Simulation summary

Compound & Case & Method & Length of the new W-O bond in the product [Å] \\
\hline
hydroxylated HfO2 (monoclinic) (-111), 2.3 terminal + 2.3 bridging OH/nm^2 & reaction W(CO)6 → W(CO)5* + CO (neutral ligand's displacement), 1.31 nm² cell & r2SCAN+rVV10 & 2.32 \\